outward diffusion of carbon at the Si/Ti-terminated C54-TiSi₂(131) surface, with a < b < c, C at 1.4 atoms/nm², initial state the most stable site at most 2.15 Å beneath the surface, final state the most stable surface site by RPBE + harmonic transition-state theory on rescaled rev-vdW-DF2 geometries and vibrations (remark: not checked against measurements; a host atom moved far off its site; a lower minimum on the inner side makes the barrier from there higher; the highest saddle may be that of a move along the surface; rough, as the saddle is mainly a motion of other atoms; the saddle leads to a state with a displaced host atom) -> rate constant at 200 °C expressed as log₁₀(k/s⁻¹) 10.0, rate constant at 300 °C expressed as log₁₀(k/s⁻¹) 10.5, rate constant at 400 °C expressed as log₁₀(k/s⁻¹) 10.9
inward diffusion of O at the Ru(10-11) surface, the most weakly bound atom of an adsorbed layer of 15.1 O atoms/nm² (10 per cell), with the others left on the surface, from its most stable site up to 2.15 Å deep to that 2.15 to 4.3 Å deep by r2SCAN+rVV10 + harmonic transition-state theory on rescaled rev-vdW-DF2 geometries and vibrations (remark: not checked against measurements) -> rate constant at 200 °C expressed as log₁₀(k/s⁻¹) -12.6, rate constant at 300 °C expressed as log₁₀(k/s⁻¹) -8.1, rate constant at 400 °C expressed as log₁₀(k/s⁻¹) -4.9
near-surface diffusion of N away from the bulk in Al/Ru-terminated RuAl(110), 1.3 at./nm² of N, subsurface-to-surface migration between the most stable sites, starting depth up to 2.15 Å by BEEF-vdW + harmonic transition-state theory on rescaled rev-vdW-DF2 geometries and vibrations (remark: not checked against measurements) -> rate constant at 200 °C expressed as log₁₀(k/s⁻¹) 10.7, rate constant at 300 °C expressed as log₁₀(k/s⁻¹) 11.1, rate constant at 400 °C expressed as log₁₀(k/s⁻¹) 11.4
H penetration into Ti₅Si₃(0001) (Si/Ti termination), deeper penetration, 0–2.15 Å → 2.15–4.3 Å, of the weakest-bound H from a 10.4 nm⁻² layer (5 per cell), most stable site to most stable site, other adatoms kept on the surface, no tunneling correction by RPBE + harmonic transition-state theory on rescaled rev-vdW-DF2 geometries and vibrations (remark: not checked against measurements) -> rate constant at 200 °C expressed as log₁₀(k/s⁻¹) 9.3, rate constant at 300 °C expressed as log₁₀(k/s⁻¹) 9.9, rate constant at 400 °C expressed as log₁₀(k/s⁻¹) 10.4
outward diffusive transport of nitrogen at the stepped (211)-oriented Ir surface, 5.5 N/nm² adlayer (4/cell), weakest-bound atom, 2.15–4.3 Å deep → subsurface ≤ 2.15 Å deep, most stable site of each range, rest on the surface by BEEF-vdW + harmonic transition-state theory on rescaled rev-vdW-DF2 geometries and vibrations (remark: not checked against measurements) -> rate constant at 200 °C expressed as log₁₀(k/s⁻¹) -3.1, rate constant at 300 °C expressed as log₁₀(k/s⁻¹) -0.2, rate constant at 400 °C expressed as log₁₀(k/s⁻¹) 1.8
near-surface outward diffusion of atomic O in the Sc-terminated ScSi(010) slab, with c < a < b, 5.2 oxygen atoms per square nanometre adsorbed (3 per cell), the most weakly bound one diffusing from its most stable site between 2.15 and 4.3 Å deep to its most stable site up to 2.15 Å deep, the others staying on the surface by r2SCAN+rVV10 + harmonic transition-state theory on rescaled rev-vdW-DF2 geometries and vibrations (remark: not checked against measurements; metastable, as a structure with a displaced host atom lies lower; rough, as the saddle is mainly a motion of other atoms; the saddle leads to a state with a displaced host atom) -> rate constant at 200 °C expressed as log₁₀(k/s⁻¹) 4.3, rate constant at 300 °C expressed as log₁₀(k/s⁻¹) 5.8, rate constant at 400 °C expressed as log₁₀(k/s⁻¹) 6.9
outward diffusion of H at the TiN(100) surface, H coverage 1.4 atoms/nm², from the most stable site at 2.15–4.3 Å depth to the most stable subsurface site up to 2.15 Å deep, tunneling neglected by BEEF-vdW + harmonic transition-state theory on rescaled rev-vdW-DF2 geometries and vibrations (remark: not checked against measurements) -> rate constant at 200 °C expressed as log₁₀(k/s⁻¹) 5.9, rate constant at 300 °C expressed as log₁₀(k/s⁻¹) 7.2, rate constant at 400 °C expressed as log₁₀(k/s⁻¹) 8.1
non-crystalline SiCN hydrogenated to 21 at.% H (cell formula Si₄₆N₃₂C₂₆H₂₈), reaction Si-H + HBr → Si-Br + H2 of one molecule with one Si-H bond, one 1.5 Å bond taken as typical, bond lengths at the attacked Si: 1.50 Å to H and 1.82, 1.84, 1.88 Å to C, outgoing H attached to 1 Si by transition-state theory on r2SCAN+rVV10 (remark: not checked against measurements; the glass is a bond-switching model; other bonds change too; this glass's gap and easiest reactions may be those of defects; no tunnelling or back reaction) -> intrinsic rate constant at 400 °C with the molecule in place at the bond (log10 of the value in s⁻¹) 10.4, log₁₀ k_eff (effective rate per bond in s⁻¹, equilibrium with 1 bar gas, 400 °C) -5.5, intrinsic rate constant at 900 °C with the molecule in place at the bond (log10 of the value in s⁻¹) 11.7, log₁₀ k_eff (effective rate per bond in s⁻¹, equilibrium with 1 bar gas, 900 °C) -0.6
inward diffusion of S at the Al-terminated γ-TiAl(110) surface, indices of the four-atom cell, 1.5 S atoms/nm², from its most stable site up to 2.15 Å deep to that 2.15 to 5 Å deep by BEEF-vdW + harmonic transition-state theory on rescaled rev-vdW-DF2 geometries and vibrations (remark: not checked against measurements; metastable, as a structure with a displaced host atom lies lower) -> rate constant at 200 °C expressed as log₁₀(k/s⁻¹) -11.4, rate constant at 300 °C expressed as log₁₀(k/s⁻¹) -7.1, rate constant at 400 °C expressed as log₁₀(k/s⁻¹) -4.1
fluorine ingress at the (110) face of tungsten, F overlayer of areal density 10.5 nm⁻² (6 atoms per cell), most weakly held atom penetrating from its optimal site on the surface to its optimal site no more than 2.15 Å beneath it, remainder left adsorbed by r2SCAN+rVV10 + harmonic transition-state theory on rescaled rev-vdW-DF2 geometries and vibrations (remark: not checked against measurements; the saddle leads to a state with another adatom moved) -> rate constant at 200 °C expressed as log₁₀(k/s⁻¹) -45.0, rate constant at 300 °C expressed as log₁₀(k/s⁻¹) -35.0, rate constant at 400 °C expressed as log₁₀(k/s⁻¹) -28.0
O diffusion into the Si-terminated ZrSi₂(021) surface, axes c < a < b, the most weakly bound atom of an adsorbed layer of 4.9 O atoms/nm² (3 per cell), with the others left on the surface, from its most stable site up to 2.58 Å deep to that 2.58 to 5.16 Å deep by rev-vdW-DF2 + harmonic transition-state theory (remark: not checked against measurements) -> rate constant at 200 °C expressed as log₁₀(k/s⁻¹) -0.3, rate constant at 300 °C expressed as log₁₀(k/s⁻¹) 2.1, rate constant at 400 °C expressed as log₁₀(k/s⁻¹) 3.7
fluorine ingress at the (100) face of rhodium, F coverage 1.7 nm⁻², inward, lowest-energy surface site → lowest-energy site at 2.15–4.3 Å depth by RPBE + harmonic transition-state theory on rescaled rev-vdW-DF2 geometries and vibrations (remark: not checked against measurements; the saddle leads to a state with a displaced host atom) -> rate constant at 200 °C expressed as log₁₀(k/s⁻¹) -44.5, rate constant at 300 °C expressed as log₁₀(k/s⁻¹) -34.6, rate constant at 400 °C expressed as log₁₀(k/s⁻¹) -27.7
inward diffusion of C at the Ni/Si-terminated NiSi(010) surface, axes b < a < c, 1.7 C atoms/nm², from its most stable site up to 2.15 Å deep to that 2.15 to 4.3 Å deep by rev-vdW-DF2 + harmonic transition-state theory (remark: not checked against measurements; a host atom moved far off its site; the saddle leads to a state with a displaced host atom) -> rate constant at 200 °C expressed as log₁₀(k/s⁻¹) -4.8, rate constant at 300 °C expressed as log₁₀(k/s⁻¹) -1.7, rate constant at 400 °C expressed as log₁₀(k/s⁻¹) 0.4
inward diffusion of F at the Si-terminated tetragonal MoSi2(112) surface, the most weakly bound atom of an adsorbed layer of 4.8 F atoms/nm² (4 per cell), with the others left on the surface, from its most stable site on the surface to that up to 2.15 Å deep by r2SCAN+rVV10 + harmonic transition-state theory on rescaled rev-vdW-DF2 geometries and vibrations (remark: not checked against measurements; the highest saddle may be that of a move along the surface; the saddle leads to a state with a displaced host atom) -> rate constant at 200 °C expressed as log₁₀(k/s⁻¹) -41.2, rate constant at 300 °C expressed as log₁₀(k/s⁻¹) -31.8, rate constant at 400 °C expressed as log₁₀(k/s⁻¹) -25.2